Within HISS, a (100)-oriented tetragonal GdTe2 surface (space group P4/nmm) (film thickness 6.6 Å) (remark: doubtful) is found to have a density of states within about 0.2 eV of the Fermi energy of 0.290 states/eV per atom.
hexagonal Pd3Ni3Ge2Si (space group P-62m) was studied in N12, where its density of states within about 0.2 eV of the Fermi energy equals 0.282 states/eV per atom.
The (10-10) surface of AuCu2Sn3 (space group P-3m1) (10.9 Å film) was studied in DFT (r2SCAN), where its density of states within about 0.2 eV of the Fermi energy equals 0.421 states/eV per atom.
Within DFT (LDA), a (10-10)-oriented hexagonal Hf2AlB6 surface (space group P6/mmm) (film thickness 18.5 Å) is found to have a density of states within about 0.2 eV of the Fermi energy of 0.250 states/eV per atom.